Simulation summary

- RuTi3 (Cmcm): optB86b-vdW D(E) averaged from about 0.4 eV below to about 0.4 eV above EF 1.069 states/eV per atom
- Tl2ScRbI6 (R3), Tl-site Pb (site 1 of 2), substituted fraction x = 1/6: DFT-HSE06 (remark: doubtful: it includes the strain energy of another functional's geometry) substitution energy 1.42 eV